Calculated properties

PET-OMAD-S (machine-learned potential) run on trigonal BaSi₂ (space group P3̄m1) finished: shear modulus (Hill average) = 33.58 GPa, Young's modulus (Hill average) = 82.90 GPa, elastic constant C11 = 105.9 GPa, elastic constant C12 = 36.41 GPa, elastic constant C13 = 32.99 GPa, elastic constant C33 = 65.35 GPa
MACE-MPA-0 (machine-learned potential) run on Mo₂CuRh (space group I4/mmm) finished: shear modulus (Hill average) = 79.03 GPa, Young's modulus (Hill average) = 214.2 GPa, elastic constant C11 = 307.3 GPa, elastic constant C12 = 249.6 GPa, elastic constant C13 = 192.7 GPa, elastic constant C33 = 337.4 GPa
PET-OMAD-S (machine-learned potential) run on Sb₂Se₃ (space group P2₁/m) finished: shear modulus (Hill average) = 11.84 GPa, Young's modulus (Hill average) = 31.01 GPa, Poisson's ratio (Hill average) = 0.309, longitudinal speed of sound in a polycrystal = 2.764 km/s, transverse speed of sound in a polycrystal = 1.452 km/s, elastic Debye temperature = 158.4 K [expt.: Sb2Se3 (phase not stated): Debye temperature = 240 K (80 K)]
PET-OMat-S (machine-learned potential) run on Ta₅Nb₃Au₂ (space group Amm2) finished: shear modulus (Hill average) = 42.25 GPa, Young's modulus (Hill average) = 117.4 GPa, highest zone-centre vibration of the computed cell = 203.8 cm⁻¹, energy of mixing from Ta4Au and Nb4Au in the Fmmm structure = -4.154 meV/atom, Poisson's ratio (Hill average) = 0.389, longitudinal speed of sound in a polycrystal = 4.009 km/s